DFT results

PuCm2O6 (P-3m1) by HSE06 -> calculated band gap Eg 0.00 eV
ordered ScBr1.5Cl0.5 (C2/m) by HSE06 -> calculated band gap Eg 0.79 eV
BaAt2·2H2O (C2/c) by HSE06 -> calculated band gap Eg 3.53 eV
Cs2I6Th (Fm-3m) by r²SCAN+rVV10 -> calculated band gap Eg 3.42 eV
ClH2O2Sm (Pnma) by HSE06 (remark: 4f levels left out) -> calculated band gap Eg 6.18 eV
NaCuIn2Te4 (I-4) by HSE06 -> calculated band gap Eg 1.32 eV
Ir3Nb2Rh3 (Pmmm) by r2SCAN -> calculated band gap Eg 0.00 eV
C13H15Cl2NO (P21) by HSE06 -> calculated band gap Eg 5.16 eV
C30H32N2 (P-1) by HSE06 -> calculated band gap Eg 4.73 eV
C4H7ClN2Na2O4S (Imma) by r²SCAN+rVV10 -> calculated band gap Eg 3.14 eV
CaMg3O10Si3 (P-1) by HSE06 -> calculated band gap Eg 5.38 eV
In2SnSiP4 (Fmm2) by HSE06 -> calculated band gap Eg 0.00 eV
Eu2Ge3Li (Pnnm) by r2SCAN -> calculated band gap Eg 0.00 eV
Ba5PdAu2O (Cmc21) by HSE06 -> calculated band gap Eg 0.00 eV
Ag2InScSe4 (I-4) by r²SCAN+rVV10 -> calculated band gap Eg 1.56 eV
FeIr6Rh5 (Immm) by r2SCAN -> calculated band gap Eg 0.00 eV